DFT results

According to r²SCAN, a neutral rhodium-on-ruthenium antisite defect in RuRh3 in #139 (32-atom cell, Rh-rich) has a formation energy of -0.07 eV.

According to r2SCAN+SOC, a neutral gallium interstitial in Pd6Ga8Al in #148 (30-atom cell, from the pure elements) (remark: doubtful: it includes the strain energy of another functional's geometry) has a formation energy of 1.31 eV.

At the PBEsol level, a neutral gallium-on-zirconium antisite defect in ZrNbGa in #129 (24-atom cell, from the pure elements) shows a formation energy of 1.89 eV.

According to PBEsol, a neutral niobium vacancy defect in NbZn2Al in #123 (32-atom cell, from the pure elements) has a formation energy of 1.70 eV.